Simulation summary

When C on Ga's site near the interface of Al2O3 on cation-terminated In0.5Ga0.5As(001) (2.9 Å into the In0.5Ga0.5As from interface 1, the upper cation-terminated (001) face of In0.5Ga0.5As against Al2O3) is calculated with HISS (remark: one site in one model; shallow levels aren't counted; includes a wider rearrangement of the stack), the stable charge from the valence band maximum to the conduction band minimum of In0.5Ga0.5As is 1 e. We ran DFT (r2SCAN) on a Ga vacancy near the interface of pseudomorphic In0.5Ga0.5As on InP(001) (5.2 Å into the In0.5Ga0.5As from interface 1, at a site bonded to 4 As) (remark: one site in one model; shallow levels aren't counted; the defect moves or rebonds away from this site) and found that its stable charge from the valence band maximum to the conduction band minimum of In0.5Ga0.5As is 1 e.